With the study of adsorption in HSE06+D4 (starting from r2SCAN's structures), we obtain for the (100) surface of YVO4 in I41/amd an E_ads of OH (HSE06+D4) of 2.26 eV.

With the study of adsorption in HSE06+D4 (starting from r2SCAN's structures), we obtain for a (001) slab of La₂FeGaO₆ in P2₁/c (slab: large) an E_ads of OH (HSE06+D4) of 0.268 eV.

With the study of adsorption in HSE06+D4 (starting from r2SCAN's structures), we obtain for the (10-1) surface of PbTi2O6 in C2/m an E_ads of OH (HSE06+D4) of 1.092 eV.

Calculations on a (211) slab of Sr₂MnZrO₆ in Fm3̄m with the study of adsorption in HSE06+D4 (starting from r2SCAN's structures) yield an E_ads of OH (HSE06+D4) of 0.02 eV.

Calculations on a (100) slab of orthorhombic In₂Mo₃O₁₂ with the study of adsorption in HSE06+D4 (starting from r2SCAN's structures) yield an E_ads of OH (HSE06+D4) of 2.29 eV.

Calculations on a (001) slab of TiV₂ in I4/mmm with the study of adsorption in HSE06+D4 (starting from r2SCAN's structures) yield an E_ads of OH (HSE06+D4) of -1.93 eV.

With the study of adsorption in HSE06+D4 (starting from r2SCAN's structures), we obtain for the (110) surface of SrAu2Zn9 in I41/amd an E_ads of OH (HSE06+D4) of -1.12 eV, a chlorine adsorption energy E_ads at the HSE06-D4 level of -1.96 eV and a chlorine adsorption energy minus OH adsorption energy from HSE06 with the D4 dispersion correction of -0.84 eV.

With the study of adsorption in HSE06+D4 (starting from r2SCAN's structures), we obtain for the (001) surface of Ca2V2O7 in P-1 an E_ads of OH (HSE06+D4) of 2.19 eV.

With the study of adsorption in HSE06+D4 (starting from r2SCAN's structures), we obtain for the (001) surface of Ti3Re2Cu in P4/mmm an E_ads of OH (HSE06+D4) of -1.79 eV, a chlorine adsorption energy E_ads at the HSE06-D4 level of -2.48 eV and a chlorine adsorption energy minus OH adsorption energy from HSE06 with the D4 dispersion correction of -0.70 eV.

With the study of adsorption in HSE06+D4 (starting from r2SCAN's structures), we obtain for a (001) slab of GaTaO₄ in C2/m an E_ads of OH (HSE06+D4) of 1.93 eV.

Calculations on a (111̄) slab of Lu₂O₂(O₂) in C2/m (slab: large) with the study of adsorption in HSE06+D4 (starting from r2SCAN's structures) yield an E_ads of OH (HSE06+D4) of 1.59 eV.

With the study of adsorption in HSE06+D4 (starting from r2SCAN's structures), we obtain for a (101) slab of olivine LiMgAsO₄ an E_ads of OH (HSE06+D4) of 2.11 eV.